Simulation summary

According to r²SCAN+rVV10, a surface O atom (bonded to 2 Hf, and to Si of the adsorbate; 0.1 Å above the adsorbate-free surface's top heavy atom) beside reacted SiBr4 (split into Br3Si (on Hf and O) and Br (on Hf)) on bare monoclinic-phase HfO<sub>2</sub> (-111) substrate (areal coverage of 0.76 per square nanometer) (remark: other products may be lower) has a shortest O–Hf bond length of 2.21 Å, a maximum bond distance r<sub>max</sub>(O–Hf) of 2.26 Å and an O–Si bond length to the adsorbate of 1.59 Å.